Calculated properties

Ga2 Ge2 Se5 (space group P$\bar{3}$m1)
functional: LDA
DOS within ~0.2 eV of E$_F$: 0.221 states/eV per atom